Simulation summary

Formula & System & Theory & Remark & Shortest bond length Mo-Mo [Å] & Longest bond length Mo-Mo [Å] & Shortest bond length Mo-C (to the adsorbate) [Å] & Longest bond length Mo-C (to the adsorbate) [Å] & Bond length Mo-W (to the adsorbate) [Å] \\
\hline
clean Mo(110) surface & surface Mo atom (bonded to 10 Mo, and to 2 C and W of the adsorbate; 0.1 Å above the adsorbate-free surface's top heavy atom) beside the adsorbed product of the step W(CO)6 → W(CO)5* + CO*, coverage 0.89 per nm² & r2SCAN+rVV10 & the product may have lower forms & 2.60 & 3.40 & 2.14 & 2.20 & 2.63 \\